DFT results

At the PBEsol level, the (100) surface of PdBaGe3 (I4mm) (9.1 Å thick film) shows a specific surface energy of 0.83 J/m².
At the r²SCAN+D3(BJ) level, the (010) surface of GeSiCSn (Pmm2) (13.2 Å thick film) shows a specific surface energy of 1.30 J/m².
According to HSE06, the (10-11) surface of Au3Pd3Sc (R-3) (11.8 Å thick film) (remark: doubtful: it includes the strain energy of another functional's geometry) has a specific surface energy of 1.23 J/m².
At the r2SCAN level, the (100) surface of trinickel boride (Cmcm) (6.8 Å thick film) shows a specific surface energy of 2.81 J/m².
According to PBEsol, the (001) surface of B19 RhMo (Pmma) (9.6 Å thick film) has a specific surface energy of 2.54 J/m².
At the PBEsol level, the (010) surface of PtGeSb (P21/c) (9.7 Å film) shows a specific surface energy of 1.17 J/m².
According to HSE06, the (100) surface of Pd2BaSb2 (P4/nmm) (9.4 Å thick film) (remark: doubtful: it includes the strain energy of another functional's geometry) has a specific surface energy of 0.65 J/m².
According to MACE-MPA-0 (machine-learned potential), the (10-11) surface of Au6Cu7 (R-3m) (12.6 Å film) has a specific surface energy of 0.96 J/m².
According to HSE06, the (100) surface of Cs2GeCl4Br2 (I4/mmm) (11.1 Å thick film) has a specific surface energy of 0.10 J/m².
At the rVV10 level, the (010) surface of CoPuC2 (Amm2) (9.0 Å thick film) (remark: doubtful) shows a specific surface energy of 2.29 J/m².
According to PBEsol, the (10-10) surface of ordered YPt2In0.5Al0.5 (P-3m1) (3.8 Å thick film) has a specific surface energy of 1.91 J/m².
According to PET-OMAD-S (machine-learned potential), the (110) surface of CdMg2N2 (I4/mmm) (4.4 Å thick film) has a specific surface energy of 0.67 J/m².